Simulation summary

## MnSb3 [Pnma]
r2SCAN results
formation energy from the elements: -0.04 eV per atom